Computed values

ωB97M-V//ωB97X-D3(BJ) gives gaseous AlCl3(NH3) (name: amminetrichloroaluminium) a H 1s AO contribution to the excess-electron MO (optimized anion) of 15 %, an Al 3p AO contribution to the excess-electron MO (optimized anion) of 12 %, a N 2s AO contribution to the excess-electron MO (optimized anion) of 11 %, a proportion of the additional electron's orbital in the relaxed negative ion not described by the free atoms' occupied shells of 56 % and a root-mean-square radius of the excess electron's orbital at the optimized anion geometry of 3.1 Å.
ωB97M-V//ωB97X-D3(BJ) gives gaseous Hf(OMe)4(PH3) (name: tetramethoxo(phosphine)hafnium) (remark: the ion is at best metastable) a H 1s AO contribution to the excess-electron MO (optimized anion) of 26 %, a Hf 5d AO contribution to the excess-electron MO (optimized anion) of 24 %, a P 3p AO contribution to the excess-electron MO (optimized anion) of 20 %, a Hf 6s AO contribution to the excess-electron MO (optimized anion) of 6 %, a proportion of the additional electron's orbital in the relaxed negative ion not described by the free atoms' occupied shells of 17 % and a root-mean-square radius of the excess electron's orbital at the optimized anion geometry of 2.5 Å.